First-principles data

Within r2SCAN+rVV10, a-Si–Al–O (31.6 at.% Si, 2 at.% Al and 66.3 at.% O) (remark: a learned potential made the glass; the cells have voids) is found to have a phonon heat capacity C$_v$(500 K) in the harmonic approximation of 0.972 J g⁻¹ K⁻¹ and a phonon heat capacity C$_v$(600 K) in the harmonic approximation of 1.04 J g⁻¹ K⁻¹.
Within r2SCAN meta-GGA, amorphous FeTaB alloy (atomic ratio Fe:Ta:B = 76:8:16) (remark: a learned potential made the glass) is found to have a phonon heat capacity C$_v$(500 K) in the harmonic approximation of 0.404 J g⁻¹ K⁻¹ and a phonon heat capacity C$_v$(600 K) in the harmonic approximation of 0.410 J g⁻¹ K⁻¹.
a-Ti–Pb–Nb–Si–O (11.7 at.% Ti, 9.9 at.% Pb, 7.1 at.% Nb, 6.7 at.% Si and 64.5 at.% O) was studied in r2SCAN+rVV10 (remark: a learned potential made the glass; the cells have voids), where its phonon heat capacity C$_v$(100 K) in the harmonic approximation equals 0.183 J g⁻¹ K⁻¹, its phonon heat capacity C$_v$(150 K) in the harmonic approximation equals 0.262 J g⁻¹ K⁻¹, its phonon heat capacity C$_v$(200 K) in the harmonic approximation equals 0.323 J g⁻¹ K⁻¹, its phonon heat capacity C$_v$(250 K) in the harmonic approximation equals 0.370 J g⁻¹ K⁻¹, its phonon heat capacity C$_v$(300 K) in the harmonic approximation equals 0.406 J g⁻¹ K⁻¹ and its phonon heat capacity C$_v$(400 K) in the harmonic approximation equals 0.454 J g⁻¹ K⁻¹.
amorphous C70H30 at 2.425 g/cm³ was studied in r2SCAN+rVV10 (remark: a learned potential made the glass; the glass is under strong stress), where its phonon heat capacity C$_v$(500 K) in the harmonic approximation equals 1.46 J g⁻¹ K⁻¹ and its phonon heat capacity C$_v$(600 K) in the harmonic approximation equals 1.69 J g⁻¹ K⁻¹.
a-Si–Al–B–O–N (34 at.% Si, 4.2 at.% Al, 3.8 at.% B, 14.5 at.% O and 43.6 at.% N) was studied in r2SCAN+rVV10 (remark: a learned potential made the glass), where its phonon heat capacity C$_v$(100 K) in the harmonic approximation equals 0.174 J g⁻¹ K⁻¹, its phonon heat capacity C$_v$(150 K) in the harmonic approximation equals 0.329 J g⁻¹ K⁻¹, its phonon heat capacity C$_v$(200 K) in the harmonic approximation equals 0.474 J g⁻¹ K⁻¹, its phonon heat capacity C$_v$(250 K) in the harmonic approximation equals 0.601 J g⁻¹ K⁻¹, its phonon heat capacity C$_v$(300 K) in the harmonic approximation equals 0.708 J g⁻¹ K⁻¹ and its phonon heat capacity C$_v$(400 K) in the harmonic approximation equals 0.871 J g⁻¹ K⁻¹.
a-Al–Si–La–O–N (18.8 at.% Al, 13 at.% Si, 6.5 at.% La, 56.7 at.% O and 4.9 at.% N) was studied in r2SCAN+rVV10 (remark: a learned potential made the glass), where its phonon heat capacity C$_v$(500 K) in the harmonic approximation equals 0.749 J g⁻¹ K⁻¹ and its phonon heat capacity C$_v$(600 K) in the harmonic approximation equals 0.789 J g⁻¹ K⁻¹.
Within r2SCAN+rVV10, a-Ta–Ti–O (15.7 at.% Ta, 15.1 at.% Ti and 69.3 at.% O) (remark: a learned potential made the glass) is found to have a phonon heat capacity C$_v$(500 K) in the harmonic approximation of 0.469 J g⁻¹ K⁻¹ and a phonon heat capacity C$_v$(600 K) in the harmonic approximation of 0.487 J g⁻¹ K⁻¹.
Within r2SCAN+rVV10, a-Si–B–Ge–O (18 at.% Si, 11.3 at.% B, 6 at.% Ge and 64.8 at.% O) (remark: a learned potential made the glass; the cells have voids) is found to have a phonon heat capacity C$_v$(500 K) in the harmonic approximation of 0.915 J g⁻¹ K⁻¹ and a phonon heat capacity C$_v$(600 K) in the harmonic approximation of 0.978 J g⁻¹ K⁻¹.
a-GeAsTeS (atomic ratio Ge:As:Te:S = 28:27:26:19) was studied in r2SCAN+rVV10 (remark: a learned potential made the glass), where its phonon heat capacity C$_v$(500 K) in the harmonic approximation equals 0.305 J g⁻¹ K⁻¹ and its phonon heat capacity C$_v$(600 K) in the harmonic approximation equals 0.307 J g⁻¹ K⁻¹.
Within r2SCAN+rVV10, a-Zr–Ti–O (17 at.% Zr, 16.3 at.% Ti and 66.7 at.% O) (remark: a learned potential made the glass) is found to have a phonon heat capacity C$_v$(100 K) in the harmonic approximation of 0.196 J g⁻¹ K⁻¹, a phonon heat capacity C$_v$(150 K) in the harmonic approximation of 0.319 J g⁻¹ K⁻¹, a phonon heat capacity C$_v$(200 K) in the harmonic approximation of 0.417 J g⁻¹ K⁻¹, a phonon heat capacity C$_v$(250 K) in the harmonic approximation of 0.490 J g⁻¹ K⁻¹, a phonon heat capacity C$_v$(300 K) in the harmonic approximation of 0.543 J g⁻¹ K⁻¹ and a phonon heat capacity C$_v$(400 K) in the harmonic approximation of 0.611 J g⁻¹ K⁻¹.
amorphous C38H31Si31 at 2.325 g/cm³ was studied in r2SCAN+rVV10 (remark: a learned potential made the glass), where its phonon heat capacity C$_v$(500 K) in the harmonic approximation equals 1.24 J g⁻¹ K⁻¹ and its phonon heat capacity C$_v$(600 K) in the harmonic approximation equals 1.35 J g⁻¹ K⁻¹.
Within r2SCAN+rVV10, amorphous In48Ga36Sn16 oxide (remark: a learned potential made the glass) is found to have a phonon heat capacity C$_v$(100 K) in the harmonic approximation of 0.173 J g⁻¹ K⁻¹, a phonon heat capacity C$_v$(150 K) in the harmonic approximation of 0.254 J g⁻¹ K⁻¹, a phonon heat capacity C$_v$(200 K) in the harmonic approximation of 0.317 J g⁻¹ K⁻¹, a phonon heat capacity C$_v$(250 K) in the harmonic approximation of 0.363 J g⁻¹ K⁻¹, a phonon heat capacity C$_v$(300 K) in the harmonic approximation of 0.397 J g⁻¹ K⁻¹ and a phonon heat capacity C$_v$(400 K) in the harmonic approximation of 0.440 J g⁻¹ K⁻¹.
a-In–W–Sn–Zn–O (17.5 at.% In, 6.8 at.% W, 6.4 at.% Sn, 5 at.% Zn and 64.3 at.% O) was studied in r2SCAN+rVV10 (remark: a learned potential made the glass), where its phonon heat capacity C$_v$(100 K) in the harmonic approximation equals 0.165 J g⁻¹ K⁻¹, its phonon heat capacity C$_v$(150 K) in the harmonic approximation equals 0.235 J g⁻¹ K⁻¹, its phonon heat capacity C$_v$(200 K) in the harmonic approximation equals 0.288 J g⁻¹ K⁻¹, its phonon heat capacity C$_v$(250 K) in the harmonic approximation equals 0.328 J g⁻¹ K⁻¹, its phonon heat capacity C$_v$(300 K) in the harmonic approximation equals 0.357 J g⁻¹ K⁻¹ and its phonon heat capacity C$_v$(400 K) in the harmonic approximation equals 0.394 J g⁻¹ K⁻¹.
Within r2SCAN+rVV10, a-GeSbSe (atomic ratio Ge:Sb:Se = 13:46:41) (remark: a learned potential made the glass) is found to have a phonon heat capacity C$_v$(500 K) in the harmonic approximation of 0.251 J g⁻¹ K⁻¹ and a phonon heat capacity C$_v$(600 K) in the harmonic approximation of 0.252 J g⁻¹ K⁻¹.
a-SiB$_{2.522}$N$_{0.826}$ (ρ = 2.611 g/cm³) was studied in r2SCAN+rVV10 (remark: a learned potential made the glass), where its phonon heat capacity C$_v$(500 K) in the harmonic approximation equals 1.25 J g⁻¹ K⁻¹ and its phonon heat capacity C$_v$(600 K) in the harmonic approximation equals 1.34 J g⁻¹ K⁻¹.
Within r2SCAN+rVV10, a-B–Si–O (18.6 at.% B, 17.9 at.% Si and 63.6 at.% O) (remark: a learned potential made the glass) is found to have a phonon heat capacity C$_v$(500 K) in the harmonic approximation of 1.07 J g⁻¹ K⁻¹ and a phonon heat capacity C$_v$(600 K) in the harmonic approximation of 1.16 J g⁻¹ K⁻¹.